We ran rev-vdW-DF2 on subsurface C_i in W(110) (1.8 C atoms/nm², most stable site up to 2.15 Å deep) and found that its height of C above the clean surface's top atoms is -0.83 Å, its distance from C to the nearest W is 1.95 Å and its Bader charge of C is -1.49 e.
We ran rev-vdW-DF2 on C in place of one Mo atom 2.3 Å below the stepped Mo(321) surface (C relaxes off the site) (remark: a host atom moved far off its site) and found that its height of C above the clean surface's top atoms is -3.28 Å, its displacement of C from the lattice site is 1.16 Å, its distance from C to the nearest Mo is 2.06 Å, its Bader charge of C is -1.31 e and its largest displacement of a host atom is 1.42 Å.
When C substituting for one Ti atom at a depth of 5.1 Å in Si/Ti-terminated Ti5Si3(0001) (C relaxes off the site) is calculated with rev-vdW-DF2, the height of C above the clean surface's top atoms is -3.78 Å, the displacement of C from the lattice site is 2.32 Å, the distance from C to the nearest Ti is 2.10 Å, the Bader charge of C is -1.64 e and the largest displacement of a host atom is 0.16 Å.
We ran rev-vdW-DF2 on the CoSi(100) slab with one C atom substituted at the Co site 3.0 Å below its Co/Si-terminated surface (C relaxes off the site) (remark: metastable, as the impurity lies lower away from the site) and found that its height of C above the clean surface's top atoms is -1.51 Å, its displacement of C from the lattice site is 1.93 Å, its distance from C to the nearest Si is 1.90 Å, its distance from C to the nearest Co is 2.05 Å, its Bader charge of C is -1.80 e and its largest displacement of a host atom is 0.93 Å.
We ran rev-vdW-DF2 on C in place of one Si atom 1.4 Å below the Si-terminated MnP-type RhSi(011) surface (axes b < a < c, C relaxes off the site) and found that its height of C above the clean surface's top atoms is -0.52 Å, its displacement of C from the lattice site is 0.88 Å, its distance from C to the nearest Rh is 2.03 Å, its distance from C to the nearest Si is 2.12 Å, its Bader charge of C is -0.73 e and its largest displacement of a host atom is 0.24 Å.
We ran rev-vdW-DF2 on a single C_Ru defect in the first atomic layer of Al/Ru-terminated RuAl(110) (C relaxes off the site) and found that its height of C above the clean surface's top atoms is -0.87 Å, its displacement of C from the lattice site is 2.13 Å, its distance from C to the nearest Ru is 1.92 Å, its distance from C to the nearest Al is 2.00 Å, its Bader charge of C is -1.38 e and its largest displacement of a host atom is 0.75 Å.
When the transition state for diffusion of C into the Pd(111) surface (1.7 C atoms/nm², between its most stable site up to 2.15 Å deep and that 2.15 to 4.3 Å deep) is calculated with rev-vdW-DF2, the height of C above the clean surface's top atoms is -2.43 Å, the distance from C to the nearest Pd is 1.83 Å and the Bader charge of C is -0.18 e.
We ran rev-vdW-DF2 on C_Co in CoSi2(110) (top surface layer, Co/Si-terminated) and found that its height of C above the clean surface's top atoms is -0.43 Å, its displacement of C from the lattice site is 0.64 Å, its distance from C to the nearest Si is 1.94 Å, its Bader charge of C is -2.33 e and its largest displacement of a host atom is 0.53 Å.
When C in place of one W atom 3.1 Å below the Si-terminated tetragonal WSi2(112) surface (C relaxes off the site) is calculated with rev-vdW-DF2 (remark: a host atom moved far off its site; metastable, as a structure with a displaced host atom lies lower), the height of C above the clean surface's top atoms is -2.98 Å, the displacement of C from the lattice site is 1.25 Å, the distance from C to the nearest Si is 1.84 Å, the Bader charge of C is -2.35 e and the largest displacement of a host atom is 1.24 Å.
We ran rev-vdW-DF2 on carbon replacing one titanium atom 4.2 Å below the silicon-terminated (021) face of C49-TiSi2 (axes a < c < b, C relaxes off the site) (remark: the real surface would probably be partly covered by its own adatoms) and found that its height of C above the clean surface's top atoms is -2.75 Å, its displacement of C from the lattice site is 1.72 Å, its distance from C to the nearest Si is 1.85 Å, its distance from C to the nearest Ti is 2.07 Å, its Bader charge of C is -2.28 e and its largest displacement of a host atom is 0.24 Å.
When the C adatom on Rh(111) (1.8 C atoms/nm², most stable site) is calculated with rev-vdW-DF2, the height of C above the clean surface's top atoms is 1.03 Å, the distance from C to the nearest Rh is 1.89 Å and the Bader charge of C is -0.36 e.
We ran rev-vdW-DF2 on subsurface C_i in Nb(110) (1.6 C atoms/nm², most stable site 2.15 to 4.3 Å deep) and found that its height of C above the clean surface's top atoms is -3.35 Å, its distance from C to the nearest Nb is 2.06 Å and its Bader charge of C is -1.70 e.